First-principles data

Al2Pd2La [P4/nmm], substitutional Ag impurity at the Pd site (4-fold site), 1 in 16
functional: HSE
remark: doubtful: it includes the strain energy of another functional's geometry
substitution energy: 1.58 eV

wolframite indium tantalate, substitutional Hg impurity at the In site, 1 in 8
functional: HSE
substitution energy: 5.60 eV

Ge3Si [Pmma], substitutional As impurity at the Ge site (site 1 of 3), 1 in 24
functional: r²SCAN
substitution energy: 0.63 eV

Al5NiLa3 [P31m], substitutional Si impurity at the Al site (9-fold site), 1 in 15
functional: GGA-PBEsol
substitution energy: -0.82 eV

Sn3Te4 [R-3m], substitutional As impurity at the Sn site (site 2 of 2), 1 in 12
functional: rVV10
substitution energy: 0.64 eV

Zn2Cd5Se7 [R3m], substitutional Bi impurity at the Se site (site 3 of 7), 1 in 21
functional: r²SCAN
substitution energy: 2.60 eV

Cd2GeAs4 [Pnma], Hg substituting for Cd, 1 in 8
functional: GGA-PBEsol
substitution energy: 0.35 eV

Ta2GaC MAX phase [P63/mmc], Ni substituting for Ga, 1 in 8
functional: HSE
remark: doubtful
substitution energy: 0.99 eV

BiSbOS2 [Cmme], substitutional Se impurity at the S site (4-fold site), 1 in 12
functional: DFT-LDA
remark: doubtful: it includes the strain energy of another functional's geometry
substitution energy: 0.25 eV

K2MnF6 (potassium hexafluoromanganate(IV)) [Fm-3m], substitutional Sr impurity at the K site, 1 in 8
functional: HSE
remark: doubtful: it includes the strain energy of another functional's geometry
substitution energy: -2.33 eV

Pt2LaMg2 [P2/m], substitutional Ca impurity at the Mg site, 1 in 12
functional: r²SCAN
substitution energy: 0.62 eV

Nb2TiC2 [C2/c], substitutional Ag impurity at the Ti site, 1 in 6
functional: GGA-PBEsol
substitution energy: 4.29 eV

L12 Co3Ta, substitutional As impurity at the Ta site, 1 in 8
functional: GGA-PBEsol
substitution energy: 1.09 eV

AlCoMn2 [F-43m], substitutional Cd impurity at the Mn site (next to 4 Co and 4 Mn), 1 in 16
functional: r2SCAN+rVV10
remark: doubtful: the run may have ended in a false, metastable or unconverged electronic or spin state
substitution energy: 1.25 eV

Rh4SrP3 [P4/mmm], substitutional S impurity at the P site (4-fold site), 1 in 12
functional: GGA-PBEsol
substitution energy: 0.36 eV

orthorhombic calcium stannate, substitutional Ta impurity at the Sn site, 1 in 8
functional: GGA-PBEsol
substitution energy: -3.35 eV